Mg₂Zn₃Se₂Te₃ (space group R3m, No. 160) by PBE -> ΔH_f -0.7 eV atom⁻¹
Cd₂Zn₂Se₃Te (space group Pm, No. 6) by vdW-DF -> ΔH_f -0.6 eV atom⁻¹
NaLaPd₁₀ (space group P6/mmm, No. 191) by PBE -> ΔH_f -0.3 eV atom⁻¹
Mn3Fe9Co4 (space group Pmmm) by PBEsol (remark: doubtful: it includes the strain energy of another functional's geometry) -> ΔH_f 0.1 eV atom⁻¹
Li₃NO₄ (space group Pnma, No. 62) by LDA -> ΔH_f -1.6 eV atom⁻¹
HgZn5S6 (space group P3m1) by MACE-MPA-0+D3(BJ) (machine-learned potential) -> ΔH_f -0.7 eV atom⁻¹
LaMnCo (space group Imma, No. 74) by PBE -> ΔH_f 0.1 eV atom⁻¹
ScTe₂As₃Se (space group R3m, No. 160) by vdW-DF-C09 (remark: doubtful: it includes the strain energy of another functional's geometry) -> ΔH_f -0.3 eV atom⁻¹
CePb2TaO6 (space group R3) by PBE -> ΔH_f -2.3 eV atom⁻¹
LaSbTe (space group P4/nmm, No. 129) by PBE -> ΔH_f -1.3 eV atom⁻¹
ruthenium monosilicide (space group P-6m2, No. 187) by rSCAN -> ΔH_f -0.4 eV atom⁻¹ [measured: RuSi (phase not stated): formation enthalpy -84.5 kJ/mol (298 K)]
As4N3F3 (space group C2/m) by r2SCAN (remark: doubtful: it includes the strain energy of another functional's geometry) -> ΔH_f -0.3 eV atom⁻¹
MgZn₂SSe₂ (space group P-3m1, No. 164) by PET-OMat-S (machine-learned potential) -> ΔH_f -0.7 eV atom⁻¹
Pb2TeS (space group R-3m) by PBE -> ΔH_f -0.5 eV atom⁻¹
CoCuGa₂ (space group Pmn2₁, No. 31) by PBEsol (remark: doubtful: it includes the strain energy of another functional's geometry) -> ΔH_f -0.2 eV atom⁻¹
Mg3Cd5O8 (space group Pm) by LDA -> ΔH_f -1.8 eV atom⁻¹